DFT results

| Compound | Space group | Theory | Result |
|---|---|---|---|
| NdMnSi | P4/nmm | r²SCAN | resistivity × MFP, worst axis 270 ×10⁻¹⁶ Ω m² |
| Mg2CaSr2 | P21/m, No. 11 | r²SCAN | resistivity × MFP, worst axis 48.1 ×10⁻¹⁶ Ω m²; charge-current spin polarization Pj 60 % |
| strontium monofluoride | P4/nmm, No. 129 | r2SCAN+rVV10 | resistivity × MFP, worst axis 480 ×10⁻¹⁶ Ω m² |
| ZnSr2Ba | P4mm, No. 99 | r²SCAN | resistivity × MFP, worst axis 43.4 ×10⁻¹⁶ Ω m²; charge-current spin polarization Pj -3 % |
| NaBaH | P4/nmm | r2SCAN+rVV10 | resistivity × MFP, worst axis 74.9 ×10⁻¹⁶ Ω m² |
| AlPd3Ti2 | P2/m, No. 10 | r²SCAN | resistivity × MFP, worst axis 36.2 ×10⁻¹⁶ Ω m²; charge-current spin polarization Pj -17 % |
| BiCoLa3 | Cmmm, No. 65 | r2SCAN+rVV10 | resistivity × MFP, worst axis 58.5 ×10⁻¹⁶ Ω m² |
| BaSrIr | P21/m | r2SCAN+rVV10 | resistivity × MFP, worst axis 63.3 ×10⁻¹⁶ Ω m² |
| Mg2Y2La | Cmcm, No. 63 | r²SCAN | resistivity × MFP, worst axis 94.1 ×10⁻¹⁶ Ω m² |
| FeVSb | P-3m1, No. 164 | r²SCAN | resistivity × MFP, worst axis 38.1 ×10⁻¹⁶ Ω m²; charge-current spin polarization Pj -56 % |
| ZrTiNb | I212121 | r²SCAN | resistivity × MFP, worst axis 20.5 ×10⁻¹⁶ Ω m² |
| In3Pd2Ba4 | C2/m, No. 12 | r²SCAN | resistivity × MFP, worst axis 54.0 ×10⁻¹⁶ Ω m² |
| CuPdS4 | P-1 | r2SCAN+rVV10 | resistivity × MFP, worst axis 93.1 ×10⁻¹⁶ Ω m² |
| ZnPd9Ni2 | P4/mmm, No. 123 | r²SCAN | resistivity × MFP, worst axis 10.1 ×10⁻¹⁶ Ω m²; charge-current spin polarization Pj 29 % |
| V4MnIr5 | P4/mmm | r²SCAN | resistivity × MFP, worst axis 14.4 ×10⁻¹⁶ Ω m²; charge-current spin polarization Pj 10 % |
| Ni14MoTi | P4/mmm, No. 123 | r²SCAN | resistivity × MFP, worst axis 31.3 ×10⁻¹⁶ Ω m²; charge-current spin polarization Pj 21 % |
| Th2CH | P3m1, No. 156 | r²SCAN | resistivity × MFP, worst axis 24.3 ×10⁻¹⁶ Ω m² |
| Ba4Al5 | P63/mmc | r²SCAN | resistivity × MFP, worst axis 80.0 ×10⁻¹⁶ Ω m²; charge-current spin polarization Pj 21 % |
| Ba6AsN | C2/m, No. 12 | r2SCAN+rVV10 | resistivity × MFP, worst axis 563 ×10⁻¹⁶ Ω m²; charge-current spin polarization Pj 97 % |
| La4SbN2 | Cmcm | r²SCAN | resistivity × MFP, worst axis 58.9 ×10⁻¹⁶ Ω m² |
| cerium antimonide | P4/mmm, No. 123 | r2SCAN+rVV10 | resistivity × MFP, worst axis 40.3 ×10⁻¹⁶ Ω m² |
| PdIrBa4 | C2/c, No. 15 | r2SCAN+rVV10 | resistivity × MFP, worst axis 94.6 ×10⁻¹⁶ Ω m² |
| BaSr3Ca8 | Cm | r²SCAN | resistivity × MFP, worst axis 176 ×10⁻¹⁶ Ω m²; charge-current spin polarization Pj 6 % |
| LaY2MgC | P4/mmm | r²SCAN | resistivity × MFP, worst axis 43.2 ×10⁻¹⁶ Ω m² |